Computed values

When Mg substituting for Ru at the unstable stacking fault for 1/3[-12-10] slip on (10-10) in Ru [P63/mmc] is calculated with PBEsol on r2SCAN geometries (remark: not checked against measurements), the ΔE_seg (site adjacent to the fault plane, nearest position, negative = segregation favored) is -0.620 eV.
We ran r2SCAN (VASP) on Si substituting for P at the (110) antiphase boundary in GaP [F-43m] (after a lateral shift from the ideal structure, charge state -1) (remark: not checked against measurements; the reference site may not be converged) and found that its ΔE_seg (site adjacent to the fault plane, nearest position, negative = segregation favored) is -0.522 eV.
We ran PBEsol on r2SCAN geometries on La on Nb's site at the coherent twin boundary on (112) in Nb [Im-3m] (after sliding sideways from the ideal structure) (remark: not checked against measurements) and found that its ΔE_seg (site adjacent to the fault plane, nearest position, negative = segregation favored) is -0.084 eV.
We ran PBEsol on r2SCAN geometries on As_Ga at the (0001) I1 stacking fault in GaN [P63mc] (charge state 0) (remark: not checked against measurements) and found that its ΔE_seg (site adjacent to the fault plane, nearest position, negative = segregation favored) is -0.063 eV.
We ran RPBE on r2SCAN geometries on Zr_Ti at the (111) CTB with a cation twin plane in TiN [Fm-3m] (remark: not checked against measurements) and found that its ΔE_seg (site adjacent to the fault plane, nearest position, negative = segregation favored) is -0.306 eV.
We ran PBEsol on rescaled r2SCAN geometries (VASP) on the Na interstitial at an extrinsic (111) SF in GaAs [F-43m] (charge state +1) (remark: not checked against measurements; uncertain by about 0.005 eV from the potential step across the fault) and found that its energy of segregation from the guest's lower-energy side of the polar fault to its preferred site within or next to the fault (negative when bound) is -0.419 eV.
When Li occupying an interstitial site at a (4,2)-type single Shockley fault lying in the (0001) plane of SiC [P63mc] (6H polytype, Zhdanov notation read towards the Si face, charge state +1) is calculated with PBEsol on r2SCAN geometries (remark: not checked against measurements), the energy of segregation from the guest's lower-energy side of the polar fault to its preferred site within or next to the fault (negative when bound) is 0.000 eV.
We ran RPBE on rescaled rev-vdW-DF2 geometries on As in place of one Si atom 0.6 Å below the Co/Si-terminated CoSi(100) surface (remark: the same calculation in rev-vdW-DF2 missed its lab check on pure metals) and found that its segregation energy ΔE_seg referenced to a like site 4.4 Å beneath the surface (negative values favour this site) is -0.86 eV.
When O on As's site at the antiphase boundary on (110) in InAs [F-43m] (after sliding sideways from the ideal structure, charge +1) is calculated with r2SCAN (remark: not checked against measurements; the reference site may not be converged; the charge may not stay on the guest; may be too low, as whole planes slid), the ΔE_seg (site adjacent to the fault plane, nearest position, negative = segregation favored) is 0.140 eV and the minimum segregation energy among sites near the fault, negative if attractive is -0.265 eV.
When substitutional C solute on the N site at the (0001) deformation fault (I2) in AlN [P63mc] (charge state -1) is calculated with r2SCAN (remark: not checked against measurements), the dopant segregation energy at the site closest to the fault plane, taken from the side of the polar fault with the lower dopant energy, negative values meaning segregation is favored is 0.296 eV and the dopant segregation energy at the most favorable site near the fault, taken from the side of the polar fault with the lower dopant energy, negative values meaning segregation is favored is 0.003 eV.
When Ti substituting for W at the unstable stacking fault for 1/2[1-11] slip on (110) in W [Im-3m] is calculated with PBEsol on r2SCAN geometries (remark: not checked against measurements), the ΔE_seg (site adjacent to the fault plane, nearest position, negative = segregation favored) is 0.054 eV.
When Ru substituting for Cu at the unstable stacking fault for 1/2[1-10] slip on (110) in Cu [Fm-3m] is calculated with r2SCAN (remark: not checked against measurements), the ΔE_seg (site adjacent to the fault plane, nearest position, negative = segregation favored) is 0.227 eV and the minimum segregation energy among sites near the fault, negative if attractive is 0.015 eV.
We ran RPBE on r2SCAN geometries on substitutional P solute on the Rh site at a coherent (111) twin boundary in Rh [Fm-3m] (remark: not checked against measurements; a lower structure may be missing) and found that its ΔE_seg (site adjacent to the fault plane, nearest position, negative = segregation favored) is -0.071 eV and its minimum segregation energy among sites near the fault, negative if attractive is -0.071 eV.
We ran r2SCAN on interstitial He at the coherent twin boundary on (111) in Ir [Fm-3m] (remark: not checked against measurements) and found that its defect–fault interaction energy at the energetically preferred fault site, negative if attractive is -0.123 eV.
We ran r2SCAN on Sb substituting for Mo at the unstable stacking fault for 1/2[11-1] slip on (112) in Mo [Im-3m] (remark: not checked against measurements) and found that its ΔE_seg (site adjacent to the fault plane, nearest position, negative = segregation favored) is -0.968 eV.
When Ta substituting for Ag at an intrinsic stacking fault (ISF) on (111) in Ag [Fm-3m] is calculated with PBEsol on r2SCAN geometries (remark: not checked against measurements), the ΔE_seg (site adjacent to the fault plane, nearest position, negative = segregation favored) is 0.066 eV and the minimum segregation energy among sites near the fault, negative if attractive is 0.005 eV.